First-principles data

| formula | symmetry | system | observed | method | remark | result |
|---|---|---|---|---|---|---|
| S3 Sb1 Tl3 | R3m, No. 160 | neutral vacancy on the thallium sublattice, 28-atom cell, from the pure elements | - | rev-vdW-DF2 | doubtful: it includes the strain energy of another functional's geometry | ΔE_f 1.8 eV |
| Ge1 Mo2 Si3 | Amm2, No. 38 | (010) surface plane, 9.1 Å film | - | PET-MAD-S 1.6 (machine-learned potential) | - | surface energy σ 2.0 J m-2 |
| As2 Ga3 Sb1 | P3m1, No. 156 | sulfur dopant on an antimony site, 1 in 4 | - | revPBE+D3(BJ) | - | theoretical electronic gap between occupied and empty levels 0.000 eV |
| zinc-blende ZnSe | F-43m | (110) surface, 10.1 Å film | surface energy = 0.6 J/m² ((110) face, fracture energy, fracture experiments) | Stillinger-Weber (force field) | - | surface energy σ 1.0 J m-2 |
| O4 Si1 Sn1 | Cmmm, No. 65 | neutral vacancy on the oxygen sublattice (4-fold site), 24-atom cell, from the pure elements | - | DFT (PBEsol) | - | ΔE_f 3.7 eV |
| TiO2 (titanium dioxide) | Pnma, No. 62 | (010) surface plane, 5.6 Å film | TiO2 (rutile, P42/mnm): mean surface energy = 2.2 J/m² (calorimetry) | DFT (PBE) | - | surface energy σ 0.2 J m-2 |
| In2 P1 Sb1 | Pmn21, No. 31 | - | - | DFT (PBE) | - | volume per atom 31 Å³ per atom |
| Ta2O5 (tantalum pentoxide) | Cmmm, No. 65 | (010) surface plane, 13.0 Å film | - | HSE06@PBE | - | ionization potential 6.8 eV |
| chalcopyrite silver indium selenide | I-42d, No. 122 | (110) surface plane, 8.6 Å film | - | PBE+D3 | - | conduction band minimum below the vacuum level 4.3 eV |
| Ba6N2AsP | Fm-3m | - | - | PET-OMAD-S+D3(BJ) (machine-learned potential) | - | volume per atom 29 Å³ per atom |
| Co2 Fe3 Ni1 | P2/m, No. 10 | - | - | r2SCAN meta-GGA | - | DOS near E_F (about ±0.4 eV) 0.688 states/eV per atom; near-E_F spin polarization -61.16 %; largest atomic spin magnetic moment 3.097 Bohr magnetons |
| Cs1 H6 K1 Rb1 Sc1 | F-43m, No. 216 | - | - | DFT (PBE) | - | electron band mass 0.84 m0 |
| A15 trimolybdenum silicide | - | gallium dopant on a silicon site, 1 in 8 | - | DFT (PBE) | - | lattice constant a 4.916 Å; average distance from the dopant site to its 12 nearest neighbors 2.768 Å; volume change per atom 0.437 % |
| C5 Hf2 Ta3 | I4/mmm, No. 139 | (110) surface plane, 6.8 Å film | - | r²SCAN+rVV10 | - | DOS near E_F (about ±0.2 eV) 0.221 states/eV per atom |
| Al2 S1 Se1 | P-6m2, No. 187 | neutral antisite sulfur on the aluminum sublattice (next to 1 Al and 3 Se), 72-atom cell | - | HSE06 hybrid DFT | - | theoretical largest spacing between adjacent energy levels near the Fermi level 1.304 eV; theoretical electronic gap between occupied and empty levels 0.289 eV |
| Lu3 Os8 Sc1 | P3m1, No. 156 | - | - | DFT (PBEsol) | - | DOS near E_F (about ±0.4 eV) 0.903 states/eV per atom; mixing enthalpy with respect to P63/mmc LuOs2 and P63/mmc ScOs2 1.573 meV per atom |